Calculated properties

- CH3CH(CH3)C(CH3)CH3/Ru(10-11) adsorption system: rev-vdW-DF2 (remark: this method missed its lab check) E_f (vs. CH4(g), H2(g)) 2.97 eV
- SiHCl/Rh(111) adsorption system: RPBE//rev-vdW-DF2 (remark: the same calculation in rev-vdW-DF2 missed its lab check) formation energy referenced to gas-phase SiH4, HCl and H2 -1.84 eV
- AlHCl/Mo(110) adsorption system: optB88-vdW//rev-vdW-DF2 (remark: the same calculation in rev-vdW-DF2 missed its lab check; some starts fell apart, so it may be short-lived) E_form (ref. Al(s), HCl(g)) -2.95 eV
- nitrogen substituting for oxygen in amorphous InGaZnO4 with a low density of 4.75 g/cm³, at an O site originally bonded to Ga at 1.82 Å, In at 2.15 Å, In at 2.16 Å, Fermi level at the conduction band minimum, against ½N2 and ½O2: DD-PBE0 (remark: a learned potential made the glass; not checked against measurements, and a related check on crystals missed; a single hole may be bound too weakly; one site in one model) charged-state formation energy (q = 0) 4.56 eV
- Ta(HBr)(NH2)Br2 adsorbed on N-terminated ε-TaN(10-11): r2SCAN+rVV10//rev-vdW-DF2 (remark: the same calculation in rev-vdW-DF2 missed its lab check; some starts fell apart, so it may be short-lived) formation energy relative to Ta(s), HBr(g), NH3(g) and H2(g) -6.10 eV
- interstitial N2 molecule in 4:2:3 amorphous In-Ga-Zn oxide (ratio In:Ga:Zn), at a site beside a void where it rests at charge 0 as an N2 molecule, with N bonded to Zn at 2.23 Å, and N bonded to Zn at 2.36 Å, Fermi level at the conduction band minimum, against N2 gas: hybrid DFT (HSE06) (remark: a learned potential made the glass; not checked against measurements; without dispersion; one site in one model) charged-state formation energy (q = 0) 1.80 eV
- Mo(PF3)2 on Si-terminated Mo3Si(110): RPBE//rev-vdW-DF2 (remark: the same calculation in rev-vdW-DF2 missed its lab check) formation energy relative to Mo(s), HF(g), PH3(g) and H2(g) -2.72 eV
- SiFI2/C54-TiSi2(111) (Si-terminated): r2SCAN+rVV10//rev-vdW-DF2 (remark: the same calculation in rev-vdW-DF2 missed its lab check) formation energy (gas-phase reference states: HF, SiH4, HI, H2) -3.73 eV
- CH2C/Cu(111) adsorption system: r2SCAN+rVV10//rev-vdW-DF2 (remark: the same calculation in rev-vdW-DF2 missed its lab check) E_f (vs. CH4(g), H2(g)) 3.45 eV
- Ir(cyclo[C(CHCH3)CHCHCHCH])(cod) adsorbed on Ir(211), cod: 1,5-cyclooctadiene: r2SCAN+rVV10//rev-vdW-DF2 (remark: the same calculation in rev-vdW-DF2 missed its lab check) formation energy relative to Ir(s), CH4(g) and H2(g) 12.04 eV
- CH2CH adsorbed on Si-terminated t-MoSi2(112): RPBE//rev-vdW-DF2 (remark: the same calculation in rev-vdW-DF2 missed its lab check) E_f (vs. CH4(g), H2(g)) 2.18 eV
- O-vacancy defect near the interface between Al2O3 and Al0.25Ga0.75N(0001), 0.8 Å into the amorphous Al2O3 from interface 1, the Ga face, (0001), of Al0.25Ga0.75N against Al2O3, at a site bonded to 2 Al + 1 Ga, Fermi level at the VBM of Al0.25Ga0.75N, against O2 molecules: hybrid DFT (HSE06) (remark: one site in one model; a nearby site is lower; a lower state of another sort isn't counted; a lower structure may be missing; not checked against measurements) ΔHf (q = +2) 0.52 eV
- SiCl2F adsorbed on Si-terminated MnP-type RhSi(011) (axes b < a < c): rev-vdW-DF2 (remark: this method missed its lab check; some starts fell apart, so it may be short-lived) formation energy (gas-phase reference states: HF, SiH4, HCl, H2) -4.01 eV
- adsorbed Al(CH3)3F on Al-terminated RuAl(100) carrying 16.7 pre-adsorbed F per nm², 1.07 nm² cell: RPBE//rev-vdW-DF2 (remark: the same calculation in rev-vdW-DF2 missed its lab check on clean surfaces; the surface itself rearranges; an adsorbed state may be short-lived; the search may have missed a lower arrangement of the layer) formation energy relative to Al(s), CH4(g), HF(g) and H2(g) 2.13 eV